1. Cu$_{4}$Au$_{3}$Al (P4/mmm, #123): DFT (r2SCAN) σ$_{abs}$/V for a small spherical nanoparticle in water at λ = 400–700 nm 24 μm²/μm³, σ$_{abs}$/V for a small spherical nanoparticle in water at λ = 700–1350 nm 2.0 μm²/μm³
2. La$_{2}$Ni$_{3}$IrGa$_{4}$ (P$\bar{4}$m2, #115): DFT (r2SCAN) σ$_{abs}$/V for a small spherical nanoparticle in water at λ = 400–700 nm 19 μm²/μm³, σ$_{abs}$/V for a small spherical nanoparticle in water at λ = 700–1350 nm 5.8 μm²/μm³
3. Ni$_{2}$InAs (Pbcm, #57): DFT (r2SCAN) σ$_{abs}$/V for a small spherical nanoparticle in water at λ = 400–700 nm 18 μm²/μm³, σ$_{abs}$/V for a small spherical nanoparticle in water at λ = 700–1350 nm 5.5 μm²/μm³
4. CaZn2Al4 (Cmmm): DFT (r2SCAN) σ$_{abs}$/V for a small spherical nanoparticle in water at λ = 400–700 nm 8.3 μm²/μm³, σ$_{abs}$/V for a small spherical nanoparticle in water at λ = 700–1350 nm 2.9 μm²/μm³
5. HfNi$_{7}$As$_{2}$ (I4/mmm, #139): DFT (r2SCAN) σ$_{abs}$/V for a small spherical nanoparticle in water at λ = 400–700 nm 15 μm²/μm³, σ$_{abs}$/V for a small spherical nanoparticle in water at λ = 700–1350 nm 3.9 μm²/μm³
6. Sr$_{2}$Ag$_{3}$ZnIn$_{4}$ (P$\bar{4}$m2, #115): DFT (r2SCAN) σ$_{abs}$/V for a small spherical nanoparticle in water at λ = 400–700 nm 28 μm²/μm³, σ$_{abs}$/V for a small spherical nanoparticle in water at λ = 700–1350 nm 4.5 μm²/μm³
7. MgNi$_{2}$Ga$_{2}$ (P4/mbm, #127): DFT (r2SCAN) σ$_{abs}$/V for a small spherical nanoparticle in water at λ = 400–700 nm 17 μm²/μm³, σ$_{abs}$/V for a small spherical nanoparticle in water at λ = 700–1350 nm 5.3 μm²/μm³
8. Ti$_{3}$Zn$_{2}$In (P4/mmm, #123): DFT (r2SCAN) σ$_{abs}$/V for a small spherical nanoparticle in water at λ = 400–700 nm 15 μm²/μm³, σ$_{abs}$/V for a small spherical nanoparticle in water at λ = 700–1350 nm 5.1 μm²/μm³